Computed values

Q: What does rev-vdW-DF2 give for W(cyclo[CCHCHCHCH])Cp adsorbed on W(110)?
A: The shortest adsorbate-surface W-W bond length is 2.61 Å, the nearest-neighbour C_ads–W_surf distance is 2.14 Å, the maximum W-C bond length within the adsorbate is 2.38 Å and the longest intra-adsorbate C-C bond length is 1.50 Å.